Simulation summary

Calculations on CsAuTeSe2 [C2/c] with OFR2 yield a formation energy from the elements of -0.52 eV/atom.
With LAK, we obtain for MoIr [No. 38] an electronic density of states near the Fermi level (within about 0.2 eV) of 0.664 states/eV per atom.
Calculations on Ba2CaS3 [No. 164] with SCAN+rVV10 yield a cell volume per atom of 29.2 Å3/atom.
With MACE-MPA-0 (machine-learned potential), we obtain for Cu2CdSnSeTe3 [No. 8] (+3% uniaxial strain along [010], other dimensions held) an E(ε) − E(0) of 5.817 meV atom⁻¹ and a uniaxial stress (+ tensile, − compressive) of 2.038 GPa.